Crystal, Space group, Method, Result
tetragonal strontium cobalt vanadate (SrCo₂V₂O₈), I4₁cd, r²SCAN+U, atomic volume 12.2 Å3/atom
Y2FeNi3Ge4, P-4m2, r²SCAN, "relative change in magnetic moment per unit volumetric strain, (dM/M)/(dV/V) 0.87; hydrostatic bulk modulus 126 GPa"